Computed values

| compound | symmetry | theory | remark | bulk modulus [GPa] |
|---|---|---|---|---|
| ordered TlHf$_{0.5}$Zr$_{0.5}$S$_{2}$Cl | Pm | PET-OMat-S (machine-learned potential) | - | 26 |
| InScSr | P4/nmm | GGA-PBEsol | - | 36 |
| Bi$_{2}$SnZnK$_{2}$ | P3m1 | PET-MAD-S 1.6 (machine-learned potential) | doubtful: the cell is unstable against strain in DFT | 19 |
| ordered Ti$_{3}$Te$_{0.5}$Se$_{1.5}$ | Amm2 | rVV10 | - | 53 |
| Li5PS | P4/mmm | PET-MAD-S 1.6+D3(BJ) (machine-learned potential) | - | 43 |
| Ir$_{2}$HfSc$_{2}$ | P-3m1 | PET-MAD-S 1.6 (machine-learned potential) | - | 128 |
| ordered RhCd$_{0.5}$Zn$_{1.5}$ | Cmmm | GGA-PBEsol | - | 152 |
| PbCdGeO$_{4}$ | Pmc2$_{1}$ | GGA-PBEsol | - | 67 |
| Hg3ZnTe4 | Pm | Stillinger-Weber (force field) | - | 45 |
| ordered Hf$_{0.25}$Zr$_{0.5}$Ti$_{0.25}$O$_{2}$ | Cmmm | r²SCAN | - | 223 |
| NbTiSi2 | Amm2 | GGA-PBEsol | - | 177 |
| Ba2Ca2P2O | I4/mmm | GGA-PBEsol | - | 53 |
| Hf2Se4Br3Cl | P1 | PET-OMAD-S+D3(BJ) (machine-learned potential) | - | 31 |
| TaAl | P63/mmc | r²SCAN | - | 167 |
| RuTa$_{5}$ | Cmmm | PET-OMat-S (machine-learned potential) | - | 209 |
| ordered Mg$_{0.5}$Cd$_{0.5}$Se$_{0.75}$S$_{0.25}$ | Imm2 | PET-OMAD-S (machine-learned potential) | - | 68 |
| In$_{2}$La$_{6}$NO | Fm-3m | PET-OMAD-S (machine-learned potential) | - | 65 |
| ordered Mg$_{0.25}$Zn$_{1.75}$Si | P-43m | HISS | - | 78 |
| Pd$_{2}$AuNi$_{3}$Cr$_{2}$ | Fmmm | GGA-PBEsol | - | 196 |
| Ba3Sc2ZrS9 | P-3m1 | GGA-PBEsol | - | 68 |
| HfNbV2C4 | Pmm2 | GGA-PBEsol | - | 294 |
| ordered HgS$_{0.2}$Te$_{0.8}$ | R3m | Stillinger-Weber (force field) | - | 46 |
| Pd$_{2}$Ba | P6/mmm | PET-OMat-S (machine-learned potential) | - | 53 |
| InCu$_{4}$Cr | F-43m | GGA-PBEsol | - | 133 |